Computed values

crystal	space group	system	theory	remark	result
PtTi	R-3m	-	LDA (VWN)	doubtful: it includes the strain energy of another functional's geometry	energy per atom referenced to the P213 structure 202.9 meV atom⁻¹
MoFeCo4Al2	R-3m	-	r²SCAN	-	calculated density 7.639 g/cc; average distance from each atom to its closest neighbor 2.461 Å; lattice parameter along the a axis 4.083 Å; lattice parameter c 19.94 Å; ⟨d⟩ from the Mo site to its 8 NNs 2.512 Å
CaGa4O7	C2/c	-	PBEsol	-	electron band mass 0.35 m₀
InGa6Sb5As2	R3m	ε_biax = +1.5% in the (0001) plane	r²SCAN	-	volume per atom 29 A^3/atom
LaCr4Se8	R-3m	ferromagnetic	WC	-	magnetic moment per atom 0.9 μB per atom
Heusler VFe2Al	-	ε_biax = -0.5% in the (001) plane	AM05	-	N(E) within ~0.2 eV of EF 0.117 states/eV per atom
C7H8N4S	P21	-	RS-DDH	-	calculated bandgap 4.9 eV
Cu4AlInS6	Cm	uniaxially strained by +2% along [001], zero transverse strain	LDA	-	N(E) within ~0.4 eV of EF 0.524 states/eV per atom
RuCo2Ni2Si10	R3m	+1.2% [0001] uniaxial strain	r²SCAN	-	calculated bandgap 0.0 eV
foordite (SnNb2O6)	-	ε_biax = +3% in the (001) plane	LDA	-	calculated direct gap Eg,dir 1.978 eV
Nb3VAs4Te4	C2	at 6 GPa	r²SCAN	-	lattice parameter along the a axis 6.392 Å; cell length b 12.66 Å; lattice parameter c 6.395 Å; calculated density 7.907 g/cc; average distance from each atom to its closest neighbor 2.695 Å; shortest center-to-vertex distance in the V coordination polyhedron 2.711 Å
KNaCu2S2	Pnnm	-	PET-OMat-S (machine-learned potential)	-	E_form -0.7 eV/atom
FeCo3Zn4	P4/mmm	-1.5% biaxial strain in the (001) plane	PBEsol	-	volume per atom 12 A^3/atom
LaCoAs	I41md	-	MACE-MPA-0 (machine-learned potential)	-	volume per atom 20 A^3/atom
C4H4As8	P21/c	-	HSE06+D3(BJ)	-	calculated direct gap Eg,dir 1.144 eV
Sr2Au6Sn	Fm-3m	-	WC	-	N(E) within ~0.2 eV of EF 0.358 states/eV per atom